| Crystal | System | Method | Remark | Band position (harmonic approximation) [1/cm] |
|---|---|---|---|---|
| SiO₂ (amorphous, surface OH: 4.1 nm⁻²) | band of the Si-O stretch of OH bonded to Si (mixed with the motion of the slab's own bonds; the lower in wavenumber of 2 such; one mode per cell) at the reacting site before the step O-H* + Si(nPr)Cl3 → O-Si(nPr)Cl2* + HCl, simulation cell of 1.5 nm² | DFT (PBEsol) | such values missed their lab check in r2SCAN+rVV10; one small patch, and a learned potential made the glass; less sure, as it couples to atoms that were held | 899 |
| dimerized Si(100) slab (2×1 reconstruction, one terminal H per dimer atom) | band of the rock of CH3 bonded to Al (the highest in wavenumber of 3 such; one mode per cell) at the reacting site after the step Si-H* + AlMe3 → Si-AlMe2* + CH4, simulation cell of 1.2 nm² | DFT (PBEsol) | the product may have lower forms | 706 |